{"formula": "ZrSSe", "case": "two-dimensional crystal, +2% biaxial strain in its plane", "xc": "DFT (PBEsol)", "calculated band gap Eg [eV]": 0.82}